KRbLaYTeS3 (#6)
functional: r2SCAN
mean nearest-neighbour (NN) distance of tellurium for a coordination number of 6: 3.279 Å
mean nearest-neighbour (NN) distance of sulfur for a coordination number of 6: 3.131 Å

Sn6S3Te2Se (#8)
functional: PBEsol
mean nearest-neighbour (NN) distance of tellurium for a coordination number of 6: 3.105 Å
mean nearest-neighbour (NN) distance of selenium for a coordination number of 6: 3.004 Å

Rb2LaBiTeS3 (#6)
functional: r2SCAN
mean nearest-neighbour (NN) distance of tellurium for a coordination number of 6: 3.335 Å
mean nearest-neighbour (NN) distance of sulfur for a coordination number of 6: 3.183 Å

Sr6Te5Se (C2/m)
functional: r2SCAN
mean nearest-neighbour (NN) distance of tellurium for a coordination number of 6: 3.338 Å